Calculated properties

Crystal, Symmetry, Functional, Remark, Result
Y3Pd3Al8, C2/m, r2SCAN, "metallic, and in good metals electrons carry most of the heat", K/G 1.95; longitudinal speed of sound 5.79 km s⁻¹; sound velocity vT (shear mode) 3.20 km s⁻¹; mean acoustic wave velocity 3.56 km s⁻¹; θD 402 K; theoretical minimum κL 0.97 W m-1 K-1
C15H20N2O, Cc, r²SCAN+rVV10, -, C 2p electron count per atom (filled states) 2.9; occupied C 2p band centre relative to the VBM -4.70 eV; H 1s electron count per atom (filled states) 0.7; occupied H 1s band centre relative to the VBM -5.28 eV; O 2p electron count per atom (filled states) 4.7; occupied O 2p band centre relative to the VBM -4.98 eV
CdInVF6, C2, r²SCAN+U, -, average QTAIM atomic volume of Cd 15.2 Å³; average QTAIM atomic volume of In 30.2 Å³; average QTAIM atomic volume of V 7.9 Å³; average QTAIM atomic volume of F 16.4 Å³
Y2Cu2Ga, Immm, r2SCAN, -, ε2 at 0.5 eV excluding the intraband (Drude) term 49; ε2 at 0.75 eV excluding the intraband (Drude) term 39; ε2 at 1 eV excluding the intraband (Drude) term 42; ε2 at 1.25 eV excluding the intraband (Drude) term 33; ε2 at 1.5 eV excluding the intraband (Drude) term 27; ε2 at 2 eV excluding the intraband (Drude) term 15
Ta4W3Ru, Pmmm, r2SCAN, -, real part of the dielectric function at 633 nm -1.4; imaginary part of the dielectric constant at a wavelength of 633 nm 25
CoIr2Zn, R3m, r2SCAN, -, magnitude of e²qQ/h at the Zn site 17.3 MHz; highest zero-field quadrupole resonance frequency of the Zn nuclei 5.19 MHz
VFePdPt, I-4m2, r2SCAN, -, CIELAB lightness L* 82; colour parameter a* 1; CIELAB yellow-blue coordinate b* 2; chroma C* 2
Fr2HgI4, P21/m, r²SCAN+rVV10, -, ΔHf -1.17 eV per atom